{"compound": "gas-phase dissociative ionization e⁻ + ScMe3 → ScMe2 + CH3⁺ + 2 e⁻", "method": "r2SCAN-D4//ωB97X-D3(BJ)", "remark": "not checked against measurements", "thermochemical onset at 0 K [eV]": 12.83}
{"compound": "pair of neutral O and Mg atoms in vacuum", "system": "lowest-energy state found, classical scattering from the repulsive branch, as a function of c.m. collision energy", "method": "scalar-relativistic Hartree-Fock", "remark": "not checked against measurements", "diffusion cross-section Q⁽¹⁾ at E = 100 eV [Å²]": 1.89, "diffusion cross-section Q⁽¹⁾ at E = 300 eV [Å²]": 0.934, "diffusion cross-section Q⁽¹⁾ at E = 1000 eV [Å²]": 0.403, "diffusion cross-section Q⁽¹⁾ at E = 3000 eV [Å²]": 0.153}
{"compound": "Rh(CO)3⁻ formation from gaseous Rh(CO)4 by electron-induced dipolar dissociation with loss of CO⁺", "method": "r2SCAN-D4//ωB97X-D3(BJ)", "remark": "not checked against measurements", "thermochemical onset at 0 K [eV]": 12.50}
{"compound": "oxygen interstitial (O_i) in a-In-Ga-Zn-O with In:Ga:Zn = 1:1:2", "system": "where, in charge state 0, a peroxide bond joins an O lying 1.97 and 2.05 Å from two Ga atoms to an O lying 1.92 Å from Ga and 1.95 Å from Zn", "method": "HISS", "remark": "a learned potential made the glass; not checked against measurements, and a related check on crystals missed; a single hole may be bound too weakly; one site in one model; includes a lasting rearrangement of the glass", "(1-/0) level's depth below the conduction band minimum [eV]": 0.56, "(2-/1-) level's depth below the conduction band minimum [eV]": 1.55, "(1-/0) level relative to the valence band maximum [eV]": 2.87, "(2-/1-) level relative to the valence band maximum [eV]": 1.88}
{"compound": "wurtzite-type AlN with yttrium substituted on 8.33% of the cation sites", "system": "(0001) layer biaxially strained by -3%, one Al44Y4N48 quasirandom cell, no configurational averaging", "method": "DFT (PBEsol)", "remark": "the same calculation in r2SCAN+rVV10 missed its lab check", "electromechanical coupling coefficient k_t² [%]": 4.0}
{"compound": "hexagonal tantalum silicide (TaSi2)", "space_group": "P6222, no. 180", "system": "Ta-site Ga at a (0001) planar stacking fault (SF), displacement vector 1/6[2-1-10]", "method": "RPBE on r2SCAN geometries", "remark": "not checked against measurements; a lower structure may be missing", "E_seg at the site nearest the fault plane, negative for binding [eV]": -0.040, "segregation energy at the lowest-energy site near the fault (negative = bound) [eV]": -0.195}
{"compound": "the gas-phase ion-pair formation e⁻ + Ni(O2CH) → Ni⁺ + O2CH⁻ + e⁻", "method": "ωB97M-V//ωB97X-D3(BJ)", "remark": "not checked against measurements", "thermochemical onset at 0 K [eV]": 8.22}
{"compound": "the reaction Ti(N(CH3)2)2Cl* + AlH(CH3)2Cl* → TiH(N(CH3)2)2Cl* + Al(CH3)2Cl* on Al-terminated γ-TiAl(110)", "method": "harmonic transition-state theory on r2SCAN+rVV10//rev-vdW-DF2", "remark": "the same calculation in rev-vdW-DF2 missed its lab check on barriers; the barrier may be far too high, as the path may not begin at the reactant's lowest pose; the slab's lower magnetic state isn't used", "log10 k_b (s⁻¹ per site, unit coverages) at 300 °C": -0.2}